Simulation summary

DD-PBE0 run on one N atom replacing one O atom in amorphous In-Ga-Zn oxide (In:Ga:Zn atomic ratio 4:1:1), n-type limit (EF at the CBM), references ½N2 and ½O2 (remark: a learned potential made the glass; not checked against measurements, and a related check on crystals missed; a single hole may be bound too weakly) finished: formation energy spread (1σ) over sites at charge 0 = 0.21 eV
LAK + Boltzmann transport run on F adatom on fcc Cu(100), one per surface cell, slab supercell with a 102 Å² surface area per side (remark: the same calculation in r2SCAN missed its lab check) finished: non-specularity 1 − p of electron scattering (0 if specular) = 0.168, (ρ − ρ_bulk)·d per surface of a thick film = 1.91 μΩ cm nm, cross section for diffuse scattering per defect = 16.4 Å², resistivity-thickness product increment from surface defects, per unit areal density (1 nm⁻²), referenced to the clean surface = 1.87 μΩ cm nm
PBEsol on rescaled r2SCAN geometries run on excess carbon atom in a-WSi2, mean over sampled cells, zero-point vibrations neglected (remark: not checked against measurements; a cell of the glass isn't fully settled; a learned potential made the glass) finished: solution energy at the most stable site (per atom, from diamond) = 0.33 eV
DFT-r2SCAN run on extra aluminum atom in amorphous SiOₓ where x = 1.5, q = +1, midgap Fermi level, mean over the most stable site in each supercell (remark: not checked against measurements; the glass is a bond-switching model) finished: solution energy with respect to elemental bulk Al = 1.66 eV, solution energy relative to a free Al atom = -1.92 eV
rev-vdW-DF2 run on bond scission of adsorbed SiIN(CH3)2 that gives N(CH3)2* and SiI* on Si-terminated C54-type TiSi2(111) (remark: this method missed its lab check) finished: forward activation barrier from the adsorbed reactant = 0.51 eV
harmonic transition-state theory on optB88-vdW//rev-vdW-DF2 run on reaction SiCl2I* → SiCl2* + I* on Si-terminated ZrSi2(021) (axes c < a < b) (remark: the same calculation in rev-vdW-DF2 missed its lab check on barriers) finished: log10 of the forward rate constant in s⁻¹ at 200 °C = 11.4, log10 of the forward rate constant in s⁻¹ at 300 °C = 11.6, log10 of the forward rate constant in s⁻¹ at 400 °C = 11.7, log10(k_rev/s⁻¹) at 300 °C, per site at unit coverages = 4.3
r2SCAN+rVV10 run on otherwise uncovered (10-10) surface of GaN, reaction Al(CH3)3(g) + NH2* → NH(Al(CH3)2)* + CH4(g) (exchange with a surface group; the two bonds swap partners) at a surface Ga atom, H on an adjacent N, 1.32 nm² surface cell finished: QTAIM (Bader) charge of the reacting N atom at the transition state = -1.60 e, QTAIM (Bader) charge of the reacting H atom at the transition state = 0.34 e, QTAIM (Bader) charge of the reacting Al atom at the transition state = 2.42 e, QTAIM (Bader) charge of the reacting C atom at the transition state = -0.55 e
r2SCAN+rVV10 run on gallium-doped tetragonal Hf0.5Zr0.5O2 (space group P42/nmc) with Ga on 6.25% of its cation sites and compensating vacancies on 1.56% of its O sites, on a (001) polar-phase template at +1% epitaxial strain, in its own energetically favored orientation, one Hf15Zr15Ga2O63 quasirandom configuration (remark: not checked against measurements; the tetragonal cell is distorted, and is tetragonal only on average; the atoms moved further after the cell was relaxed, which leaves some stress) finished: average ion-clamped dielectric constant ε∞ = 4.77
HISS run on interstitial N2 molecule in a-InGaZnO of composition In:Ga:Zn = 2:1:2, EF = E_CBM, with respect to N2(g), site bordering a void, geometry at charge 0: N2 molecule, one N with d(N–Zn) = 2.34 Å, the other without metal bonds (remark: a learned potential made the glass; not checked against measurements; without dispersion; one site in one model) finished: ΔEf (charge 0) = 1.51 eV
harmonic transition-state theory on RPBE//rev-vdW-DF2 run on elementary step RhH(PF3)2* + * → Rh(PF3)2* + H* on Rh(111) (remark: a bond is so stretched that an adsorbate may be little more than its pieces; a ligand is bound by another atom than usual) finished: log10 of the forward rate constant in s⁻¹ at 200 °C = 13.0, log10 of the forward rate constant in s⁻¹ at 300 °C = 13.1, log10 of the forward rate constant in s⁻¹ at 400 °C = 13.1
ωB97M-V//ωB97X-D3(BJ) run on gaseous FeMe(CO), name: carbonyl(methyl)iron (remark: not checked against measurements) finished: adiabatic ionization energy = 7.23 eV
r2SCAN+rVV10 on rev-vdW-DF2 geometries run on (111) face of Si with one Si–H bond per top-layer atom, ordered monolayer of the alkene C14H12 (Si-H* + R-CH=CH2 → Si-CH2CH2R*, R = biphenyl-4-yl) (remark: not checked against measurements; a small difference, which magnifies errors) finished: incremental reaction energy per added molecule (3.13 → 3.91 nm⁻², negative if exothermic) = -2.8 eV, incremental reaction energy per added molecule (3.91 → 5.21 nm⁻², negative if exothermic) = -0.8 eV